Calculated properties

We ran BEEF-vdW on Na2ZnBr4 (Cmmm) (remark: doubtful) and found that its hole eff. mass (directional harmonic avg.) is 2.464 m0. When Ca2LaScCu2Se6 (Pm) is calculated with GGA-PBEsol (remark: doubtful), the hole eff. mass (directional harmonic avg.) is 0.773 m0. When Sc4In3N7 (#139) (-1% biaxial strain in the (001) plane) is calculated with r²SCAN, the hole eff. mass (directional harmonic avg.) is 0.491 m0, the E_strained − E_unstrained is 3.085 meV per atom and the ⟨σ_∥⟩ (tension positive) is -3.939 GPa. When Al2TaNbO8 (#8) (-3% biaxial strain in the (100) plane) is calculated with revTPSS (remark: doubtful), the hole eff. mass (directional harmonic avg.) is 3.311 m0. We ran GGA-PBEsol on Mg3Zn3S5Se (#1) (+1.2% uniaxial strain along [100]) and found that its hole eff. mass (directional harmonic avg.) is 0.528 m0, its E_strained − E_unstrained is 0.567 meV per atom and its uniaxial tensile stress (negative in compression) is 0.767 GPa. When PbHgZn2Te4 (#156) is calculated with BEEF-vdW, the hole eff. mass (directional harmonic avg.) is 0.589 m0 and the optical transition energy (median) is 3.141 eV. When C22H18N4O6S2 (#14) (+1.5% uniaxial strain along [100], other dimensions held) is calculated with r²SCAN+D3(BJ)-ATM, the hole eff. mass (directional harmonic avg.) is 4.315 m0, the E_strained − E_unstrained is 0.256 meV per atom and the uniaxial tensile stress (negative in compression) is 0.512 GPa. We ran HSE on Na2CN2 (C2/m) (-1% biaxial strain in the (001) plane) (remark: doubtful) and found that its hole eff. mass (directional harmonic avg.) is 1.956 m0. We ran optB88-vdW on C18H16S2 (#14) (at 1.5 GPa) (remark: doubtful) and found that its hole eff. mass (directional harmonic avg.) is 3.088 m0. We ran optB86b-vdW on C5FeO5 (C2/c) (at 4 GPa) (remark: doubtful) and found that its hole eff. mass (directional harmonic avg.) is 5.205 m0. When SnTiO3 (Amm2) is calculated with LDA, the hole eff. mass (directional harmonic avg.) is 0.463 m0. When Cs2SiH6 (#225) (-2% uniaxial strain along [001]) is calculated with GGA-PBEsol, the hole eff. mass (directional harmonic avg.) is 1.626 m0, the E_strained − E_unstrained is 0.711 meV per atom and the uniaxial tensile stress (negative in compression) is -0.464 GPa. We ran r²SCAN on Mg2Cd3ZnS6 (P2/m) and found that its hole eff. mass (directional harmonic avg.) is 0.446 m0. We ran WC on Na4K2I5Cl (#12) (+3.6% shear strain between [010] and [001]) and found that its hole eff. mass (directional harmonic avg.) is 0.974 m0. When YHfNO2 (#24) is calculated with GGA-PBEsol, the hole eff. mass (directional harmonic avg.) is 0.993 m0, the G_Hill is 62.71 GPa, the Young's modulus (Voigt–Reuss–Hill average) is 169.9 GPa, the ν_VRH is 0.355 and the polycrystalline P-wave velocity is 5.853 km s⁻¹. When C16H22O8 (P-1) is calculated with r²SCAN+D3(BJ), the hole eff. mass (directional harmonic avg.) is 2.882 m0. When PdO2F2 (P-1) (+2.4% biaxial strain in the (100) plane, other dimensions held) is calculated with rev-vdW-DF2 (remark: doubtful), the hole eff. mass (directional harmonic avg.) is 3.315 m0. When Sr2HfPtO6 (#12) (at 10 GPa) is calculated with r²SCAN (remark: doubtful), the hole eff. mass (directional harmonic avg.) is 2.931 m0. When AsFBr2 (Cm) (on the lattice of AsFCl2) is calculated with rev-vdW-DF2, the hole eff. mass (directional harmonic avg.) is 1.394 m0, the G_Hill is 5.96 GPa, the Young's modulus (Voigt–Reuss–Hill average) is 15.97 GPa and the ν_VRH is 0.340. When Mg2TaN3 (#15) (+1.5% uniaxial strain along [010], other dimensions held) is calculated with GGA-PBEsol, the hole eff. mass (directional harmonic avg.) is 0.592 m0, the E_strained − E_unstrained is 1.562 meV per atom and the uniaxial tensile stress (negative in compression) is 2.910 GPa. When In3Al2P5 (#160) is calculated with LDA, the hole eff. mass (directional harmonic avg.) is 0.225 m0. When C10H8ClP3 (#2) is calculated with r²SCAN+rVV10, the hole eff. mass (directional harmonic avg.) is 1.888 m0. We ran N12 on Sr2BiSbO6 (#148) and found that its hole eff. mass (directional harmonic avg.) is 1.163 m0. We ran GLLB-SC on SnGe5N8 (#216) and found that its hole eff. mass (directional harmonic avg.) is 0.989 m0.